Ti2Ta5 in R-3m, No. 166, +2% axial strain in the [11-20] direction by r2SCAN-L → N(E) within ~0.2 eV of EF 1.685 states/eV per atom
TaVSi6C8 in Pm, No. 6 by PBEsol+DMFT → largest long-lived d-shell local moment in the paramagnetic state 0.392 μB, maximum equal-time d-shell moment 1.733 μB, quasiparticle mass enhancement 1.194
BiNbO4 in Cmc21, -2% uniaxial strain along [010] by r²SCAN (remark: doubtful) → average electron effective mass 0.82 m₀
GaAl4AsSb4 in Imm2 by PET-OMAD-S (machine-learned potential) → volume 27.7 Å³/atom
InGa4P2Sb3 in Imm2, No. 44 by PET-MAD-S 1.6 (machine-learned potential) → isotropic shear modulus μ (Hill approximation) 32.86 GPa, aggregate Young's modulus Y (VRH) 81.98 GPa, polycrystalline Poisson's ratio ν (Hill average) 0.247, estimated Vickers hardness (empirical correlation) 4.962 GPa, polycrystalline longitudinal elastic wave velocity vl 4.331 km s⁻¹, speed of sound (shear waves, polycrystal) 2.509 km s⁻¹
AgCu3Al3 in I4mm, No. 107 by HSE06 → volume 14.0 Å³/atom
Ni2CuSn4 in R-3m, -1% biaxial strain in the (0001) plane by r²SCAN → N(E) within ~0.2 eV of EF 0.327 states/eV per atom, total energy per atom referenced to zero strain 2.128 meV/atom, direction-averaged in-plane stress σip (positive for tension) -1.784 GPa
Cu4CoAl5 in P4/mmm, No. 123, using the Ir4CoAl5 cell parameters by PBEsol → N(E) within ~0.2 eV of EF 0.327 states/eV per atom, spin polarization near the Fermi level -14.57 %, largest local magnetic moment (spin contribution) 0.502 μB
Ag2SiTe3 in Imm2, No. 44, +1.5% axial strain in the [100] direction by PET-MAD-S 1.6 (machine-learned potential) → volume 30.7 Å³/atom
Ti6In2O in P-3m1, No. 164, starting from the C2/m structure by PBEsol → heat of formation -0.81 eV per atom
NaAg2AlCl6 in Fm-3m, No. 225 by PET-MAD-S 1.6 (machine-learned potential) → volume 23.1 Å³/atom
Cd8Mg2SeSTe8 in P1 by r²SCAN → average electron effective mass 0.12 m₀
Co3Si2 in P4/mmm, No. 123 by r²SCAN → heat of formation -0.31 eV per atom
Cu2Ge2SSe3 in Cmmm, No. 65, using the Sn2Ge2SSe3 cell parameters by HSE03 → calculated Eg 0.00 eV
CsInSe in P4/nmm, No. 129 by rMS-RPBEl → volume 41.1 Å³/atom
IrCuAl in Imma, No. 74, using the CoCuAl cell parameters by LDA → N(E) within ~0.2 eV of EF 0.681 states/eV per atom
NaBaCdSb in P4/nmm, No. 129 by r²SCAN → volume 33.3 Å³/atom
Ca5Au4Cd in P4/mmm by r²SCAN → volume 24.3 Å³/atom
NbW2Re4 in I4mm, No. 107 by r2SCAN+rVV10 (remark: doubtful: it includes the strain energy of another functional's geometry) → heat of formation 0.06 eV per atom
Al6Ge5 in R-3c, No. 167 by r²SCAN → directionally averaged hole effective mass (harmonic mean) 0.312 m₀, isotropic shear modulus μ (Hill approximation) 50.12 GPa, aggregate Young's modulus Y (VRH) 123.0 GPa, C11 141.2 GPa, C12 38.79 GPa
TlOBr in Pmmn, No. 59 by HSE06+D3(BJ) → calculated Eg 1.71 eV
CaZnO2 in Pmmn, No. 59, (001)-plane biaxial strain: -2.4% by HSE06@PBE → calculated smallest valence-to-conduction band gap at the same k-point 4.835 eV
β-Ta2N, -2.4% axial strain in the [1-100] direction by HSE06 → calculated Eg 0.00 eV [experiment: unstrained Ta2N (phase not stated): band gap = 0 eV (metallic, no gap)]
3R-Lu2CCl2, -1% axial strain in the [1-100] direction by r2SCAN+D3(BJ) (remark: doubtful) → average electron effective mass 0.49 m₀
UCo4Ga in F-43m by PBEsol → volume 12.7 Å³/atom
C2H9N4Te4P in Cc, No. 9, at p = 2.5 GPa by r2SCAN+D3(BJ) → density ρ 3.649 g/cm^3, mean NN distance 1.350 Å, distance from phosphorus to the closest atom in its first coordination shell 1.417 Å, distance from P to its farthest first-shell neighbor 1.417 Å, volumetric strain -13.41 %
SiH4 in I-43m, No. 217 by revPBE0 → calculated smallest valence-to-conduction band gap at the same k-point 9.233 eV
NaTaO2 in P6_3/mmc, No. 194 by LDA → C33 276.5 GPa, C44 90.37 GPa, polycrystalline Poisson's ratio ν (Hill average) 0.221, polycrystalline longitudinal elastic wave velocity vl 6.059 km s⁻¹, speed of sound (shear waves, polycrystal) 3.625 km s⁻¹, θD^el 545.3 K
BaPdO3 in P6_3mc, No. 186, using the CaPdO3 cell parameters by HSE06 → mean NN distance 2.133 Å, average of the 3 shortest interatomic distances from the Ba site 2.769 Å
Ti2RuSi2 in P4/mbm, No. 127, -2.4% axial strain in the [100] direction by HSE06 → N(E) within ~0.2 eV of EF 0.303 states/eV per atom
HfZr2SnTe8 in P2/m, No. 10 by r2SCAN+D3(BJ) → N(E) within ~0.4 eV of EF 0.273 states/eV per atom, isotropic shear modulus μ (Hill approximation) 15.99 GPa, aggregate Young's modulus Y (VRH) 39.97 GPa, polycrystalline Poisson's ratio ν (Hill average) 0.250
Li2InGaSe2Te2 in Aem2, No. 39 by PET-OMAD-S+D3(BJ) (machine-learned potential) → heat of formation -0.63 eV per atom